DFT results

According to r²SCAN, iron monoboride(111) (Cmcm) has an E_ad (intact H2, r2SCAN) of -0.09 eV.

At the r²SCAN level, CdIn2GeAs4(102) (I-42m) shows an E_ad (intact H2, r2SCAN) of -0.05 eV.

According to r²SCAN, Bi4SeS5(201) (C2/m) has an E_ad (intact H2, r2SCAN) of -0.07 eV.

According to r²SCAN, Ruddlesden-Popper Sr3Fe2O6(001) (I4/mmm) has an E_ad (intact H2, r2SCAN) of -0.08 eV.

At the r²SCAN level, BaCa2Al2Si2(001) (Immm) shows an E_ad (intact H2, r2SCAN) of -0.07 eV.

According to r²SCAN, Sc5Sb4Te(001) (I4/m) has an E_ad (intact H2, r2SCAN) of -0.20 eV.

At the r²SCAN level, the (101) surface of ZrGeO4 (I41/a) shows an E_ad (intact H2, r2SCAN) of -0.21 eV.

According to r²SCAN, Sc5GeSe5(010) (C2/m) has an E_ad (intact H2, r2SCAN) of -0.20 eV.

According to r²SCAN, Zr4Ru2In5(100) (P2/m) has an E_ad (intact H2, r2SCAN) of -0.27 eV.

At the r²SCAN level, AlGeO2(01-18) (R-3m) shows an E_ad (intact H2, r2SCAN) of -0.06 eV.

At the r²SCAN level, cubic antiperovskite Ni3ZnN(100) shows an E_ad (intact H2, r2SCAN) of -0.78 eV.

According to r²SCAN, perovskite gadolinium orthogallate(121) has an E_ad (intact H2, r2SCAN) of -0.14 eV.

According to r²SCAN, Er4Sb3Se(100) (I4/mmm) has an E_ad (intact H2, r2SCAN) of -0.21 eV.

According to r²SCAN, Bi4O7(110) (P-1) has an E_ad (intact H2, r2SCAN) of -0.07 eV.

According to r²SCAN, La3PBr3(100) (I4_132) has an E_ad (intact H2, r2SCAN) of -0.19 eV.

At the r²SCAN level, the (110) surface of NaInSe2 (I-42d) shows an E_ad (intact H2, r2SCAN) of -0.09 eV.

According to r²SCAN, ZrGa8C7(10-14) (R-3m) has an E_ad (intact H2, r2SCAN) of -0.10 eV.

According to r²SCAN, the (010) surface of Mo2Ni6P3 (Pmmn) has an E_ad (intact H2, r2SCAN) of -0.66 eV.

According to r²SCAN, Ca3IrO6(01-12) (R-3) has an E_ad (intact H2, r2SCAN) of -0.22 eV.

According to r²SCAN, Cu2CdGeTe4(110) (I-42m) has an E_ad (intact H2, r2SCAN) of -0.19 eV.

At the r²SCAN level, the (01-12) surface of CaTiO3 (R-3) shows an E_ad (intact H2, r2SCAN) of -0.13 eV.

According to r²SCAN, PrCuSb2(102) (P4/nmm) has an E_ad (intact H2, r2SCAN) of -0.14 eV.

At the r²SCAN level, MgHg4Te5(120) (I-4) shows an E_ad (intact H2, r2SCAN) of -0.08 eV.

According to r²SCAN, InRuO4(11-1) (P2/c) has an E_ad (intact H2, r2SCAN) of -0.21 eV.